Q: What does r²SCAN+rVV10 give for one Hf atom on a free-standing octahedral (1T) HfS2 monolayer missing one S atom from its upper face (where it lands from above) (remark: this method missed its lab check)?
A: The height above the sheet's mid-plane is 2.25 Å.

Task: estimate the r²SCAN+rVV10 result for one Bi atom on free-standing monolayer 1H-MoS2 with a vacancy of one Mo and three of its S neighbours (cut from the upper face) (where it lands from below) (remark: this method missed its lab check).
Answer: height above the sheet's mid-plane -2.26 Å

Task: estimate the r²SCAN+rVV10 result for one Bi atom on free-standing monolayer 1T-TiS2 with one S vacancy in the upper face (at the transition state for passing through).
Answer: height above the sheet's mid-plane -1.93 Å, Bader charge of Bi 0.70 e, Hirshfeld moment of Bi 0.04 μB, net spin moment 3 μB, shortest Bi-S distance 2.59 Å and shortest Bi-Ti distance 2.97 Å

Task: estimate the r²SCAN+rVV10 result for one Pt atom on free-standing monolayer 1H-WSe2 with two neighbouring Se vacancies in the upper face (where it lands from above) (remark: this method missed its lab check).
Answer: height above the sheet's mid-plane 1.73 Å

Task: estimate the r²SCAN+rVV10 result for single Ag atom on freestanding monolayer 1H-WSe2 with one W and three adjacent Se atoms removed from the upper face (where it lands from below) (remark: this method missed its lab check).
Answer: height above the sheet's mid-plane -2.10 Å

Task: estimate the r²SCAN+rVV10 result for single Co atom on free-standing monolayer 1H-WSe2 with one Se of the top layer substituted by O (at its deepest site).
Answer: height above the sheet's mid-plane 1.20 Å, Bader charge of Co 0.26 e, Hirshfeld moment of Co 1.01 μB, net spin moment 1 μB, shortest Co-O distance 1.80 Å and shortest Co-W distance 2.19 Å

Task: estimate the r²SCAN+rVV10 result for one K atom on free-standing monolayer 1H-WSe2 with two neighbouring Se vacancies in the upper face (where it lands from above) (remark: this method missed its lab check).
Answer: height above the sheet's mid-plane 3.37 Å

Task: estimate the r²SCAN+rVV10 result for one W atom on free-standing monolayer 1T-HfSe2 with one Se vacancy in the upper face (at the transition state for passing through).
Answer: height above the sheet's mid-plane -0.88 Å, Bader charge of W 0.24 e, shortest W-Se distance 2.35 Å, shortest W-Hf distance 2.70 Å and deformation energy of the sheet 3.83 eV

Task: estimate the r²SCAN+rVV10 result for one Bi atom on free-standing monolayer h-BN with a 21.8° tilt boundary of pentagons and heptagons, with B-B bonds (at the transition state for passing through).
Answer: height above the sheet's mid-plane 0.31 Å, Bader charge of Bi 0.25 e, Hirshfeld moment of Bi 0.06 μB, net spin moment 1 μB, shortest Bi-N distance 2.09 Å and shortest Bi-B distance 2.10 Å

Task: estimate the r²SCAN+rVV10 result for In (single atom) / free-standing 1L h-BN with one V_N (where it lands from above) (remark: this method missed its lab check).
Answer: height above the sheet's mid-plane 2.53 Å

Q: What does r²SCAN+rVV10 give for Cr single atom + V_S(top) in free-standing GaS monolayer (where it lands from below) (remark: this method missed its lab check)?
A: The height above the sheet's mid-plane is -3.74 Å.

Q: What does r²SCAN+rVV10 give for one Ta atom on suspended single-layer 1H-WSe2 with a pair of neighbouring V_Se in the upper face (where it lands from below) (remark: this method missed its lab check)?
A: The height above the sheet's mid-plane is -3.21 Å.

Q: What does r²SCAN+rVV10 give for one Zr atom on suspended single-layer 1H-MoS2 with a pair of neighbouring V_S in the upper face (where it lands from above) (remark: this method missed its lab check)?
A: The height above the sheet's mid-plane is 2.03 Å.

Q: What does r²SCAN+rVV10 give for one Y atom on a free-standing octahedral (1T) PtSe2 monolayer missing one Se atom from its upper face (where it lands from below) (remark: this method missed its lab check)?
A: The height above the sheet's mid-plane is -1.84 Å.

Q: What does r²SCAN+rVV10 give for Cu single atom + V_Se(top) in free-standing GaSe monolayer (at the transition state for passing through)?
A: The height above the sheet's mid-plane is -2.86 Å, the Bader charge of Cu is 0.35 e, the Hirshfeld moment of Cu is 0.00 μB, the net spin moment is 1 μB, the shortest Cu-Se distance is 2.22 Å and the shortest Cu-Ga distance is 2.42 Å.

Q: What does r²SCAN+rVV10 give for one Ir atom on a free-standing octahedral (1T) HfS2 monolayer missing one S atom from its upper face (where it lands from above) (remark: this method missed its lab check)?
A: The height above the sheet's mid-plane is 1.61 Å.